Relaxed structures from a DFT study of the reaction CH4* → CH3* + H* on Si-terminated NbSi2(10-12) precovered with 7.8 CH3 per nm²

They can include metastable forms and reference structures, such as a clean host or a free molecule. Learned potentials proposed many of the starting structures, and made any amorphous part.

A slab (C12H36Nb27Si60), relaxed in rev-vdW-DF2 with the first 45 atoms held:
135
Lattice="14.3393 0 0 -4.658 10.7008 0 0 0 25" pbc="T T F"
Si 10.837 1.617 6
Si 6.56 2.243 6.037
Si -0.275 5.184 6
Si 9.787 5.81 6.037
Si 2.952 8.751 6
Si -1.325 9.377 6.037
Si 13.782 0.504 6.487
Si 2.67 4.071 6.487
Si 5.897 7.638 6.487
Nb 8.364 0.541 6.881
Si 4.105 1.081 6.863
Nb 11.592 4.108 6.881
Si 7.332 4.648 6.863
Nb 0.479 7.674 6.881
Si 10.559 8.215 6.863
Nb 0.284 2.986 7.313
Nb 3.511 6.553 7.313
Nb 6.738 10.12 7.313
Nb 1.702 0.082 7.744
Nb 4.929 3.648 7.744
Nb 8.156 7.215 7.744
Si 9.119 3.031 7.763
Si -1.993 6.598 7.763
Si 1.234 10.165 7.763
Si 12.238 1.901 8.138
Si 1.126 5.468 8.138
Si 4.353 9.035 8.138
Si 6.803 2.023 8.588
Si 2.526 2.649 8.626
Si 10.03 5.59 8.588
Si 5.753 6.216 8.626
Si -1.082 9.157 8.588
Si 8.981 9.783 8.626
Si 9.748 0.911 9.076
Si -1.364 4.478 9.076
Si 1.863 8.045 9.076
Nb 4.331 0.947 9.47
Si 0.071 1.487 9.451
Nb 7.558 4.514 9.47
Si 3.298 5.054 9.451
Nb 10.785 8.081 9.47
Si 6.525 8.621 9.451
Nb 10.589 3.393 9.901
Nb -0.523 6.96 9.901
Nb 2.704 10.526 9.901
Nb 4.11 7.611 10.246
Nb 12.015 0.483 10.31
Nb 0.897 4.069 10.312
Si 8.303 7.013 10.319
Si -2.809 10.561 10.32
Si 5.112 3.469 10.362
Si 8.217 2.289 10.687
Si 11.434 5.865 10.693
Si 0.33 9.402 10.69
Si 12.841 3.087 11.149
Si 5.984 6.021 11.139
Si 2.684 2.424 11.214
Si 4.932 10.155 11.243
Si 1.715 6.612 11.291
Si 9.19 9.581 11.317
Si 5.729 1.339 11.744
Si 8.898 4.894 11.766
Si -2.206 8.456 11.766
Nb 0.3 1.415 11.969
Nb 6.773 8.506 11.955
Si 10.387 1.857 12.099
Nb 3.578 4.952 12.108
Si -0.702 5.476 12.148
Si 2.542 8.97 12.101
Nb 3.365 0.184 12.365
Nb 9.778 7.302 12.398
Nb 6.494 3.857 12.579
Nb 7.955 0.835 12.779
Nb 11.201 4.374 12.792
Si 4.447 7.645 12.822
Si 12.334 0.571 12.886
Nb 0.041 7.997 12.853
Si 0.976 3.883 12.95
Si 4.115 2.615 13.104
Si 7.445 6.322 13.25
Si -3.662 9.926 13.294
Si 8.907 3.12 13.547
Si 1.071 10.259 13.51
Si -2.27 6.695 13.553
Si -1.177 2.837 13.779
H 6.679 9.023 14.033
C 7.006 10.088 14.244
Si 5.02 5.363 14.334
H 3.181 0.509 14.443
H 0.592 6.531 14.35
H 2.15 7.537 14.357
Si 2.415 5.045 14.528
C 3.415 1.615 14.597
H 9.504 7.26 14.577
H 6.096 10.546 14.668
H 6.426 3.088 14.807
C 1.577 6.729 14.842
C 8.491 6.799 14.811
H 7.632 0.896 14.9
H 2.449 2.032 14.909
H 10.807 4.413 14.935
C 6.712 0.223 15.035
H -0.722 8.325 14.977
H 7.762 9.988 15.037
C 9.933 3.689 15.067
C -1.517 7.531 15.111
C -3.94 9.941 15.214
C 5.875 3.904 15.336
H 4.114 1.595 15.445
H 7.964 7.592 15.361
H 0.07 0.091 15.462
H 10.361 2.797 15.545
H 8.73 5.98 15.5
H -2.321 8.07 15.629
H 9.954 9.03 15.637
H 2.426 10.044 15.583
H 6.096 0.834 15.709
C -0.99 2.569 15.68
H 4.244 7.389 15.68
H -2.977 10.117 15.717
H 9.293 4.205 15.795
C 4.999 6.601 15.814
H -1.097 6.771 15.784
H 1.384 6.99 15.894
H 5.976 7.095 15.928
H 0.001 2.179 15.954
H 5.133 3.391 15.966
H 6.616 4.393 15.989
H 12.587 1.867 16.056
H -1.142 3.532 16.195
C 2.345 4.279 16.279
H 2.905 3.352 16.433
H 1.296 4.101 16.561
H 4.793 6.053 16.747
H 2.747 5.037 16.97
